Calculated properties

HSE06 on r²SCAN geometries gives interstitial Fe at the Frank partial of vacancy type in cubic elemental silicon (Si) (Fd3̄m) (Burgers vector 1/3⟨111⟩, line along ⟨110⟩, fault plane (111), core structure: 5/7 ring, with every atom fourfold, one defect per 15.4 Å of line) (remark: the same calculation in r2SCAN missed its lab check) a segregation energy to the dislocation with E_F at VBM + 0.17 eV, sign chosen so that positive means attraction of 0.43 eV and a segregation energy to the dislocation with E_F at VBM + 0.92 eV, sign chosen so that positive means attraction of 0.60 eV.
HSE06-D3(BJ)//r²SCAN+rVV10 gives the ligand transfer Cl* + CH3COOH → CH3COO* + HCl, which hands CH3COO to a top Ni atom (originally bonded to 5 Cl) on NiCl₂ (101̄4) surface (1.44 nm² cell) (remark: r2SCAN+rVV10 missed its lab check on barriers) an intrinsic barrier from the adsorbed state of 1.24 eV, an energy of the TS referenced to the separated reactants of 0.28 eV, a reverse barrier from the adsorbed products of 0.01 eV and an overall activation barrier including product desorption (maximum energy increase from any state to a subsequent one) of 1.33 eV.
DFT-r2SCAN gives a Cl dopant on a S site (Cl_S) in sphalerite (zinc(II) sulfide) (charge +1) (remark: such values missed their lab check, which had only other elements) an average change in zinc 2p binding energy from its perfect-crystal value for 4 atoms 2.6 Å from the defect center (initial-state approximation) of 0.68 eV and an average change in sulfur 2p binding energy from its perfect-crystal value for 12 atoms 3.8 Å from the defect center (initial-state approximation) of 0.44 eV.
optB86b-vdW on r²SCAN geometries gives an Ir dopant on a B site (Ir_B) in hexagonal zirconium boride (ZrB₂) (P6/mmm) (remark: not checked against measurements; may not be converged with the cell's size) a defect formation energy of dissolved Ir, chemical potentials fixed by bulk Ir and bulk B of 4.57 eV.